First-principles data

According to Tersoff (force field), GeSi7 (R3) ((0001) in-plane biaxial strain of -0.5%) has an E(ε) − E(0) of 0.472 meV/atom and a mean biaxial stress (tension positive) of -0.809 GPa.

According to MACE-MPA-0 (machine-learned potential), B31 nickel monosilicide ((001) in-plane biaxial strain of -2.4%) has an E(ε) − E(0) of 12.02 meV/atom and a mean biaxial stress (tension positive) of -6.820 GPa.